Calculated properties

When the band of the bend of OH bonded to Si (mixed with the antisymmetric Si-O stretch of O bonded to two Si; the lower in wavenumber of 2 such; one mode per cell) at the reacting site before the step O-H* + O-SiMe2(NMe2)* → (O)2SiMe2* + HNMe2 (earlier: SiMe2(NMe2)2 binds at O-H and loses NMe2 as HNMe2) on amorphous SiO2 with 4.1 OH per nm² (1.5 nm² cell) is calculated with rev-vdW-DF2 (remark: not checked against measurements; one small patch, and a learned potential made the glass), the infrared intensity (per cell, field normal to the surface) is 52 km/mol.